Calculated properties

Crystal; Case; Theory; Remark; log10 of the reaction rate per free site (s⁻¹) from the gas phase at 1 Torr and 100 °C; log10 of the reaction rate per free site (s⁻¹) from the gas phase at 1 Torr and 200 °C; log10 of the reaction rate per free site (s⁻¹) from the gas phase at 1 Torr and 300 °C; log10 of the reaction rate per free site (s⁻¹) from the gas phase at 1 Torr and 400 °C; lg(k/s⁻¹) for passage over the barrier from the adsorbed state at 100 °C; lg(k/s⁻¹) for passage over the barrier from the adsorbed state at 200 °C
α-cristobalite SiO2(101) with a single-silanol density of 4.9 nm⁻²; "reaction O-SiH3* + glycol → O-SiH2(OCH2CH2OH)* + H2 (co-reactant's ligand exchange; following O-H* + SiH3(NiPr2) → O-SiH3* + HNiPr2; the grafted Si is bonded to one O of the surface), 1.63 nm² cell"; transition-state theory on HSE06-D3(BJ)//r2SCAN+rVV10; "r2SCAN+rVV10 missed its lab check on barriers; a higher saddle may lie on the way"; -7.3; -6.1; -5.3; -4.8; -6.0; -2.2